Within r²SCAN, an Ir dopant on a Si site in sinoite (disilicon dinitride oxide) (remark: the spin is unsure) is found to have a local moment on the Ir atom (charge +2, in its PAW sphere) of 0.31 μB, a local moment on the Ir atom (charge 0, in its PAW sphere) of 0.58 μB, a local moment on the Ir atom (charge -2, in its PAW sphere) of 0.59 μB, a local moment on the Ir atom (charge -3, in its PAW sphere) of 1.16 μB and a local moment on the Ir atom (charge -4, in its PAW sphere) of 0.60 μB.